DFT results

[TASK] amorphous indium-tungsten-zinc oxide with a cation ratio of In:W:Zn = 3:1:2 (remark: a learned potential made the glass; not checked against measurements): average electron effective mass = 0.478 m_e
[DFT-r2SCAN] amorphous indium-aluminum-zinc oxide with a cation ratio of In:Al:Zn = 3:1:2 (remark: a learned potential made the glass; not checked against measurements): average electron effective mass = 0.240 m_e, high-frequency dielectric constant = 4.09, density = 5.88 g/cm³
[TASK] amorphous In-Ga-Sn-Zn oxide (In:Ga:Sn:Zn = 2:1:1:2) (remark: a learned potential made the glass; not checked against measurements): average electron effective mass = 0.265 m_e
[TASK] amorphous indium-zinc oxide with a cation ratio of In:Zn = 1:1 (remark: a learned potential made the glass; not checked against measurements): average electron effective mass = 0.251 m_e
[DFT-r2SCAN] amorphous InGaZnO4 (remark: a learned potential made the glass; not checked against measurements): average electron effective mass = 0.235 m_e
[DFT-r2SCAN] amorphous indium-gallium-zinc oxide with a cation ratio of In:Ga:Zn = 4:2:3 (remark: a learned potential made the glass; not checked against measurements): average electron effective mass = 0.220 m_e
[DFT-HSE06] amorphous In-Ga-Zn oxide (In:Ga:Zn = 1:2:1) (remark: a learned potential made the glass; not checked against measurements): average electron effective mass = 0.276 m_e
[TASK] amorphous indium-gallium-zinc oxide with a cation ratio of In:Ga:Zn = 5:1:6 (remark: a learned potential made the glass; not checked against measurements): average electron effective mass = 0.262 m_e
[DFT-r2SCAN] amorphous indium-gallium-tin oxide with a cation ratio of In:Ga:Sn = 4:1:1 (remark: a learned potential made the glass; not checked against measurements): average electron effective mass = 0.206 m_e, high-frequency dielectric constant = 4.34, density = 6.61 g/cm³
[TASK] amorphous indium-gallium-zinc oxide with a cation ratio of In:Ga:Zn = 1:4:1 (remark: a learned potential made the glass; not checked against measurements): average electron effective mass = 0.322 m_e
[DFT-HSE06] amorphous In-Ga-Mg oxide (In:Ga:Mg = 1:1:1) (remark: a learned potential made the glass; not checked against measurements): average electron effective mass = 0.301 m_e
[DFT-HSE06] amorphous indium-gallium-zinc oxide with a cation ratio of In:Ga:Zn = 2:3:1 (remark: a learned potential made the glass; not checked against measurements): average electron effective mass = 0.268 m_e
[TASK] amorphous indium-yttrium oxide with a cation ratio of In:Y = 5:1 (remark: a learned potential made the glass; not checked against measurements): average electron effective mass = 0.298 m_e
[DFT-r2SCAN] amorphous indium-gallium-zinc oxide with a cation ratio of In:Ga:Zn = 1:3:6 (remark: a learned potential made the glass; not checked against measurements): average electron effective mass = 0.246 m_e
[DFT-HSE06] amorphous In2O3 (remark: a learned potential made the glass; not checked against measurements): average electron effective mass = 0.213 m_e
[DFT-r2SCAN] amorphous Sn-Zn oxide (Sn:Zn = 2:1) (remark: a learned potential made the glass; not checked against measurements): average electron effective mass = 0.224 m_e, high-frequency dielectric constant = 4.26, density = 6.33 g/cm³
[DFT-HSE06] amorphous In-W oxide (In:W = 14:1) (remark: a learned potential made the glass; not checked against measurements): average electron effective mass = 0.245 m_e
[DFT-r2SCAN] amorphous indium-titanium oxide with a cation ratio of In:Ti = 5:1 (remark: a learned potential made the glass; not checked against measurements): average electron effective mass = 0.292 m_e, high-frequency dielectric constant = 4.57, density = 6.37 g/cm³
[DFT-HSE06] amorphous indium-aluminum oxide with a cation ratio of In:Al = 2:1 (remark: a learned potential made the glass; not checked against measurements): average electron effective mass = 0.284 m_e
[TASK] amorphous indium-gallium-zinc oxide with a cation ratio of In:Ga:Zn = 1:1:4 (remark: a learned potential made the glass; not checked against measurements): average electron effective mass = 0.284 m_e